We ran DFT (r2SCAN) on La2MnAgAs2O2 (P-4m2, #115) and found that its compression modulus is 75 GPa.

When Co2MnTe6 (C2/m, #12) is calculated with r2SCAN+rVV10, the Co 3d contribution to N(EF) in states per eV per Co atom is 0.42, the Mn 3d contribution to N(EF) in states per eV per Mn atom is 0.15, the Te 5s contribution to N(EF) in states per eV per Te atom is 0.006 and the Te 5p contribution to N(EF) in states per eV per Te atom is 0.32.

When La4RuSn (C2/c) is calculated with DFT (r2SCAN), the net magnetization is 0.038 T and the spin polarization of the density of states at the Fermi level is -19 %.

When Mn2PdCl8 (C2/m, #12) is calculated with r2SCAN+U+rVV10, the density of states effective mass for electrons is 13 m_0, the effective density of states in the conduction band at room temperature is 1.2e+21 cm⁻³, the CB1–CB2 separation within the CBM spin channel is 1.14 eV, the mh is 23 m_0, the mdh* is 21 m_0 and the effective density of states in the valence band at room temperature is 2.5e+21 cm⁻³.

We ran DFT (r2SCAN) on YScTeSe (R3m, #160) and found that its ΔHf is -1.66 eV per atom.

When SrRh2Ga9 (P6/mmm, #191) is calculated with DFT (r2SCAN), the n(Rh 4d) per atom summed over filled states is 8.3, the Rh 4d-band center vs. EF (occupied states) is -3.78 eV, the n(Ga 4s) per atom summed over filled states is 1.1, the Ga 4s-band center vs. EF (occupied states) is -6.75 eV, the n(Ga 4p) per atom summed over filled states is 2.1 and the Ga 4p-band center vs. EF (occupied states) is -3.93 eV.

When C10H16O3 (P21, #4) is calculated with r2SCAN+rVV10, the V/N is 8.3 A^3/atom.

When BaPtSb (P-6m2) is calculated with r2SCAN+rVV10, the interband contribution to ε2 at 0.5 eV is 1.2, the interband contribution to ε2 at 0.75 eV is 2.0, the interband contribution to ε2 at 1 eV is 4.4, the interband contribution to ε2 at 1.25 eV is 24, the interband contribution to ε2 at 1.5 eV is 17 and the interband contribution to ε2 at 2 eV is 7.5.

We ran r2SCAN+rVV10 on Bi(NO3)3 (P21/c, #14) and found that its compression modulus is 22 GPa.

We ran DFT (r2SCAN) on Au4SnGe2 (C2/m) and found that its EFG tensor eigenvalue Vzz for Sn is -2.37 ×10²¹ V/m² and its EFG asymmetry parameter η at the Sn site is 0.56.

When Zr4Ti2Ga3N3 (C2/c, #15) is calculated with DFT (r2SCAN), the unscreened plasma frequency is 2.84 eV, the Fermi-surface rms average of vF is 3.53 ×10⁵ m/s, the product of electrical resistivity ρ and carrier mean free path λ is 23.3 ×10⁻¹⁶ Ω m², the minimum plasma frequency is 2.51 eV, the highest plasma frequency ωp in any direction is 3.02 eV and the resistivity–mean free path product along the best axis is 21.2 ×10⁻¹⁶ Ω m².

We ran DFT (r2SCAN) on EuZn2 (Imma, #74) and found that its mean net atomic charge of Eu from Bader analysis is 1.20 e and its mean net atomic charge of Zn from Bader analysis is -0.60 e.

We ran DFT (r2SCAN) on Cs2HfTe3O12 (R-3m) and found that its average electron effective mass is 0.43 m_0.

When TiCrGaC (P-3m1) is calculated with DFT (r2SCAN), the n(Ga 4p) per atom summed over filled states is 2.3, the Ga 4p-band center vs. EF (occupied states) is -2.85 eV, the n(C 2p) per atom summed over filled states is 3.3 and the C 2p-band center vs. EF (occupied states) is -3.93 eV.

We ran r2SCAN+rVV10 on Na2PuSbTe4 (P2/m, #10) and found that its NN Sb–Te separation is 3.09 Å, its NN Pu–Te separation is 3.14 Å and its NN Na–Te separation is 3.21 Å.

We ran DFT (r2SCAN) on HfTa5C6 (C2/m, #12) and found that its compression modulus is 324 GPa.